First-principles data

Task: estimate the hybrid DFT (HSE06) result for the point defect Li_Mo in hexagonal MoTe2.
Answer: closest lithium–tellurium distance, charge state -3 2.74 angstrom and Li off-site displacement, q = -3 0.12 angstrom